Within PET-OMAD-S (machine-learned potential), YGa3N4 (Pm-3m) is found to have a B_0 of 166 GPa.
Within DFT (PBE), CaPd2PAs (P4mm) is found to have a computed bandgap of 0.00 eV.
HfSSe (R3m) was studied in HSE06@PBE, where its computed bandgap equals 1.15 eV.
Within GW (G₀W₀@PBE), RbAsF6 (R-3) (at 6 GPa) is found to have a computed min. direct gap of 9.941 eV.
TlGaNP (R3m) (at 3 GPa) was studied in r2SCAN+D3(BJ), where its DOS at E_F equals 0.342 states/eV per atom.
In2Al5As5Sb2 (R3m) was studied in PET-OMat-S (machine-learned potential) (remark: without LO-TO splitting), where its highest optical phonon frequency at Γ equals 357 cm^-1.
In experiments on unstrained SrBi2O6 (P-31m), the optical gap is 2.0 eV (diffuse reflectance). Within BLYP, SrBi2O6 (P-31m) (-3% uniaxial strain along [0001]) is found to have a computed bandgap of 0.45 eV.
In experiments on Ru (hexagonal, P63/mmc), the density is 12.41 g/cm³ (293 K). Ru (Im-3m) was studied in DFT (PBE), where its ρ equals 11.80 g/cm^3, its mean distance to the closest neighbouring atom equals 2.643 Å, its lattice parameter a equals 3.052 Å and its ⟨d⟩ from the Ru site to its 8 NNs equals 2.643 Å.